Simulation summary

Formula; Theory; Remark; Relative stability of substitutional Ti (energy above the lowest-energy Ti state there) [eV]; Energy of the Ti–vacancy complex on Ru sites above the most stable Ti configuration there [eV]
Ti diffusion in bulk hcp Ru; RPBE; the same calculation in r2SCAN missed its lab check; 0.00; 2.60